First-principles data

- amorphous In-Ga-Zn-O (In:Ga:Zn = 2:1:3), In atom (with a share of the trapped electrons; neighbours O at 2.15, 2.31, 2.35 and 2.40 Å; nearest metal Zn at 2.76 Å; 4.5 Å from the defect) at interstitial H (charge -1; as a hydroxyl; nearest metals Zn at 2.4 Å, Zn at 2.6 Å, In at 2.7 Å, In at 2.7 Å and Zn at 2.8 Å): DFT-r2SCAN (remark: such values missed their lab check, which had only other elements; a learned potential made the glass; it may ionize in a larger cell; metals trap two of the electrons, and in HSE06 such forms are almost never as stable as charge +1; includes a lasting rearrangement of the glass) ¹¹⁵In quadrupolar coupling constant C_Q -340 MHz, EFG asymmetry parameter η 0.25
- amorphous InGaZnO4 cooled from the melt at 3 K/ps, In atom (bonded to 6 O at 2.14 to 2.35 Å), pristine, quenched model 4: r2SCAN with semicore states (remark: such values missed their lab check, which had only other elements; a learned potential made the glass) ¹¹⁵In quadrupolar coupling constant C_Q 161 MHz
- amorphous In-Ga-Zn-O (In:Ga:Zn = 5:1:6), In atom (bonded to 5 O; 3.96 Å from the defect) at interstitial H (charge +1; as a hydroxyl; nearest metals In at 2.5 Å, In at 2.7 Å, In at 2.7 Å, Zn at 2.8 Å and Zn at 3.0 Å): DFT-r2SCAN (remark: such values missed their lab check, which had only other elements; a learned potential made the glass) ¹¹⁵In quadrupolar coupling constant C_Q 157 MHz, EFG asymmetry parameter η 0.27
- amorphous form of In2O3, In atom (bonded to 6 O at 2.03 to 2.36 Å), pristine, quenched model 1: DFT-r2SCAN (remark: such values missed their lab check, which had only other elements; a learned potential made the glass) ¹¹⁵In quadrupolar coupling constant C_Q -278 MHz, EFG asymmetry parameter η 0.64
- amorphous In-Ga-Zn-O (In:Ga:Zn = 5:1:3), In atom (bonded to 5 O at 2.09 to 2.27 Å), pristine, quenched model 1: LAK on r2SCAN geometries (remark: such values missed their lab check, which had only other elements; a learned potential made the glass; the sign means little, as η is near 1) ¹¹⁵In quadrupolar coupling constant C_Q 217 MHz
- amorphous In-Ga-Zn-O (In:Ga:Zn = 1:2:1), In atom (bonded to 4 O at 1.98 to 2.14 Å), pristine, quenched model 2: HSE06 on r2SCAN geometries (remark: such values missed their lab check, which had only other elements; a learned potential made the glass) ¹¹⁵In quadrupolar coupling constant C_Q -370 MHz
- amorphous In-Zn oxide (In:Zn = 2:1), In atom (bonded to 6 O; 3.86 Å from the defect) at an O vacancy holding one H (charge +1; as H on metal; the missing O was bonded to 3 In; nearest metals In at 2.0 Å, In at 2.1 Å, In at 2.8 Å, In at 3.3 Å and In at 3.7 Å): LAK on r2SCAN geometries (remark: such values missed their lab check, which had only other elements; a learned potential made the glass) ¹¹⁵In quadrupolar coupling constant C_Q -134 MHz
- amorphous indium zinc oxide with an atomic In:Zn ratio of 1:1, In atom (bonded to 5 O; to 6 O without the defect; 2.18 Å from the defect) at an O vacancy (charge 0; the missing O was bonded to 3 In and 1 Zn; nearest metals Zn at 1.9 Å, In at 2.1 Å, In at 2.2 Å, In at 2.7 Å and Zn at 3.3 Å): DFT-r2SCAN (remark: such values missed their lab check, which had only other elements; a learned potential made the glass; the structure isn't a minimum in HSE06; it may ionize in a larger cell) ¹¹⁵In quadrupolar coupling constant C_Q -189 MHz, EFG asymmetry parameter η 0.16